Calculated properties

KPuO(PO<sub>4</sub>) (C2/c, no. 15) by r2SCAN+U -> NN P–O separation 1.55 Å, NN Pu–O separation 2.08 Å, NN K–O separation 2.55 Å
FeNiRh<sub>2</sub> (I-4m2, no. 119) by DFT (r2SCAN) -> reflectance (λ = 450 nm) 67 %, reflectance (λ = 550 nm) 70 %, reflectance (λ = 633 nm) 71 %, reflectance (λ = 650 nm) 71 %
FeRhIrPt (Pmmm, no. 47) by DFT (r2SCAN) (remark: metallic, and in good metals electrons carry most of the heat) -> bulk modulus divided by modulus of rigidity 1.90, v<sub>l</sub> 5.30 km/s, S-wave velocity V<sub>S</sub> 2.95 km/s, average speed of sound 3.28 km/s, T<sub>Debye</sub> 406 K, amorphous limit of the lattice thermal conductivity 1.1 W/m·K
Ca<sub>4</sub>MgAl<sub>2</sub>Si<sub>3</sub>O<sub>14</sub> (P1, no. 1) by DFT (r2SCAN) -> V<sub>zz</sub>(Mg) 1.09 ×10²¹ V/m², Mg quadrupolar asymmetry parameter η<sub>Q</sub> 0.94, Mg quadrupolar coupling constant C<sub>Q</sub> (absolute value) 5.23 MHz, max. NQR freq. (Mg) 1.40 MHz